Calculated properties

Q: What does transition-state theory on HSE06-D3(BJ)//r2SCAN+rVV10 give for the reaction O-H* + MoCl5 → O-MoCl4* + HCl at a full inhibitor layer of butyltrihydroxysilane (bound by Si(nBu)(OH)3 + H* → SiC4H11O2* + H2O; 2.8 per nm²), less one molecule per cell, on a-SiO2 with a surface OH coverage of 4.1 per nm² (1.45 nm² periodic slab, gas held at 10 Pa) (remark: not checked against measurements; one patch of a glass that a learned potential made; the slab has a lower form; with estimated vibrations)?
A: The log10 of the rate constant of the reaction from the adsorbed state in s⁻¹ (400 °C) is 3.9.

Task: estimate the transition-state theory on ωB97M-V//r2SCAN+rVV10 result for the reaction Ru(EtCp)* + H2 → RuH* + EtCpH on amorphous Ta2O5 (4.7 OH per nm²) with Ru(EtCp)2 chemisorbed at a surface O-H site as O-Ru(EtCp)* after loss of one ethylcyclopentadiene molecule (1.27 nm² periodic slab, gas held at 10 Pa) (remark: not checked against measurements; a lower path may exist; one patch of a glass that a learned potential made; the adsorbed molecule has a nearly broken bond; the saddle covers only part of the step; the slab has a lower form; with estimated vibrations).
Answer: log10 of the rate constant of the reaction from the adsorbed state in s⁻¹ (250 °C) -2.5

Task: estimate the transition-state theory on optB88-vdW//r2SCAN+rVV10 result for the reaction Ge2H6 → GeH2* + H* + GeH3* (in which further bonds part too) on bare Si0.5Ge0.5(100) slab whose surface dimers are buckled with p(2×2) periodicity (1.22 nm² periodic slab, gas held at 10 Pa) (remark: r2SCAN+rVV10 missed its lab check on sticking probabilities; a lower path may exist; one random arrangement of the alloy; with estimated vibrations).
Answer: log10 of the rate constant of the reaction from the adsorbed state in s⁻¹ (250 °C) 5.1

Q: What does transition-state theory on ωB97M-V//r2SCAN+rVV10 give for the reaction MoOCl3* + H2 → MoHCl3(OH)* on MoOCl4-reacted AlN(0001) (N-H* → N-MoOCl3*, HCl byproduct) with an initial termination of NH2 on 3/4 and NH3 on 1/4 of the top Al sites (1.00 nm² periodic slab, gas held at 10 Pa) (remark: not checked against measurements; the polar slab has an unscreened field; the precursor's own reaction is doubtful; the reference surface relaxed to a lower form; with estimated vibrations)?
A: The log10 of the rate constant of the reaction from the adsorbed state in s⁻¹ (250 °C) is -11.2.

Q: What does transition-state theory on optB88-vdW//r2SCAN+rVV10 give for the reaction [C5H7O2]* + Mo(NMe2)4 → NMe2* + [C5H7O2]Mo(NMe2)3* (Mo(NMe2)4 = tetrakis(dimethylamido)molybdenum) at a full inhibitor layer of acetylacetone (enol) (bound by Hacac → C5H7O2* + ½ H2; 2.7 per nm²) on clean (110) facet of W (1.48 nm² periodic slab, gas held at 10 Pa) (remark: not checked against measurements; from a constrained structure, not a true saddle; with estimated vibrations)?
A: The log10 of the rate constant of the reaction from the adsorbed state in s⁻¹ (250 °C) is -34.2.

Task: estimate the transition-state theory on optB88-vdW//r2SCAN+rVV10 result for the reaction [C5H7O2]* + MoCp2H2 → H* + [C5H7O2]MoH(C5H5)2* (MoCp2H2 = bis(cyclopentadienyl)dihydridomolybdenum) at a full inhibitor layer of acetylacetone (enol) (bound by Hacac → C5H7O2* + ½ H2; 3.3 per nm²), less one molecule per cell, on clean (110) facet of Mo (1.54 nm² periodic slab, gas held at 10 Pa) (remark: not checked against measurements; from a constrained structure, not a true saddle; with estimated vibrations).
Answer: log10 of the rate constant of the reaction from the adsorbed state in s⁻¹ (250 °C) -34.7

Q: What does transition-state theory on rev-vdW-DF2//r2SCAN+rVV10 give for the reaction Ru(tmm)(CO)3 → Ru(tmm)(CO)2* + CO* (with further changes of bonds; Ru(tmm)(CO)3 = tricarbonyl(trimethylenemethane)ruthenium) on bare C54-phase TiSi2(001) (1.57 nm² periodic slab, gas held at 10 Pa) (remark: this method missed its lab check on sticking probabilities; a higher saddle may lie on the way; other bonds change too; the slab has a lower form; with estimated vibrations)?
A: The log10 of the rate constant of the reaction from the adsorbed state in s⁻¹ (250 °C) is 9.3.

Q: What does transition-state theory on rev-vdW-DF2//r2SCAN+rVV10 give for the reaction O-H* + Ru(C6H6)(chd) → O-Ru(chd)(C6H6·H)* (Ru(C6H6)(chd) = (benzene)(1,3-cyclohexadiene)ruthenium) on a-HfO2 with a surface OH coverage of 6.7 per nm² (1.19 nm² periodic slab, gas held at 10 Pa) (remark: this method missed its lab check on sticking probabilities; a lower path may exist; one patch of a glass that a learned potential made; with estimated vibrations)?
A: The log10 of the rate constant of the reaction from the adsorbed state in s⁻¹ (250 °C) is -5.6.

Task: estimate the transition-state theory on optB88-vdW//r2SCAN+rVV10 result for the reaction SnCl4 → SnCl3* + Cl* on H-capped silicon (100)-(2×1) surface, one H on each atom of the dimers (1.18 nm² periodic slab, gas held at 10 Pa) (remark: r2SCAN+rVV10 missed its lab check on sticking probabilities; with estimated vibrations).
Answer: log10 of the rate constant of the reaction from the adsorbed state in s⁻¹ (250 °C) -2.8

Task: estimate the transition-state theory on rev-vdW-DF2//r2SCAN+rVV10 result for the reaction Hf(OtBu)4 → Hf(OtBu)3* + OtBu* (Hf(OtBu)4 = tetrakis(tert-butoxo)hafnium) at a full inhibitor layer of ethanol (bound by EtOH → C2H5O* + ½ H2; 5.7 per nm²) on clean (0001) facet of Ru (1.57 nm² periodic slab, gas held at 10 Pa) (remark: not checked against measurements; from a constrained structure, not a true saddle; the inhibitors move aside, over an unknown barrier; with estimated vibrations).
Answer: log10 of the rate constant of the reaction from the adsorbed state in s⁻¹ (250 °C) -25.6

Task: estimate the transition-state theory on optB88-vdW//r2SCAN+rVV10 result for the reaction [C2H3O2]* + Ru(tmm)(CO)3 → [C2H3O2]Ru(tmm)(CO)2* + CO (Ru(tmm)(CO)3 = tricarbonyl(trimethylenemethane)ruthenium) at a full inhibitor layer of acetic acid (bound by AcOH + OH* → C2H3O2* + H2O; 4.1 per nm²) on amorphous MoO3 with 4.1 × 10¹⁴ OH/cm² (model of Mo native oxide) (1.46 nm² periodic slab, gas held at 10 Pa) (remark: not checked against measurements; a structure isn't fully relaxed; from a constrained structure, not a true saddle; one patch of a glass that a learned potential made; the reference layer relaxed to a lower form; with estimated vibrations).
Answer: log10 of the rate constant of the reaction from the adsorbed state in s⁻¹ (250 °C) -4.1

Task: estimate the transition-state theory on rev-vdW-DF2//r2SCAN+rVV10 result for the reaction Mo(CO)6 → Mo(CO)5* + CO at a full inhibitor layer of acetylacetone (enol) (bound by Hacac + OH* → C5H7O2* + H2O; 3.6 per nm²), less one molecule per cell, on a-Al2O3 with a surface OH coverage of 7.2 per nm² (1.11 nm² periodic slab, gas held at 10 Pa) (remark: not checked against measurements; one patch of a glass that a learned potential made; the slab has a lower form; with estimated vibrations).
Answer: log10 of the rate constant of the reaction from the adsorbed state in s⁻¹ (250 °C) -4.1

Task: estimate the transition-state theory on rev-vdW-DF2//r2SCAN+rVV10 result for the reaction [C4H9S]* + Hf(NMe2)4 → NMe2* + [C4H9S]Hf(NMe2)3 (Hf(NMe2)4 = tetrakis(dimethylamido)hafnium) at a full inhibitor layer of butanethiol (bound by BuSH → C4H9S* + ½ H2; 5.6 per nm²), less one molecule per cell, on clean (110) facet of Cu (1.08 nm² periodic slab, gas held at 10 Pa) (remark: not checked against measurements; a higher saddle may lie on the way; a surface atom is drawn up, over an unknown barrier; an inhibitor lifts off the surface, over an unknown barrier; from a constrained structure, not a true saddle; the true top may be higher; with estimated vibrations).
Answer: log10 of the rate constant of the reaction from the adsorbed state in s⁻¹ (250 °C) -13.3

Q: What does transition-state theory on rev-vdW-DF2//r2SCAN+rVV10 give for the reaction Ru(EtCp)(dmpd) → Ru(dmpd)* + EtCp* (Ru(EtCp)(dmpd) = (2,4-dimethylpentadienyl)(ethylcyclopentadienyl)ruthenium) at a full inhibitor layer of butanal (bound by butanal → C4H7O* + ½ H2; 5.6 per nm²) on bare TiN(100) (1.78 nm² cell, gas at 10 Pa) (remark: not checked against measurements; a surface atom is drawn up, over an unknown barrier; from a constrained structure, not a true saddle; with estimated vibrations)?
A: The log10 of the rate constant of the reaction from the adsorbed state in s⁻¹ (250 °C) is -53.6.

Task: estimate the transition-state theory on optB88-vdW//r2SCAN+rVV10 result for the reaction N-H* + Mo(MeCp)(CO)2(NO) → N-Mo(CO)2(NO)* + MeCpH (Mo(MeCp)(CO)2(NO) = dicarbonyl(methylcyclopentadienyl)(nitrosyl)molybdenum) on a-Si3N4 with 4.3 NH2/nm² and 4.3 NH/nm² (1.16 nm² periodic slab, gas held at 10 Pa) (remark: r2SCAN+rVV10 missed its lab check on sticking probabilities; its edge-sharing tetrahedra may be unusually reactive; one patch of a glass that a learned potential made; the slab has a lower form; with estimated vibrations).
Answer: log10 of the rate constant of the reaction from the adsorbed state in s⁻¹ (250 °C) -0.8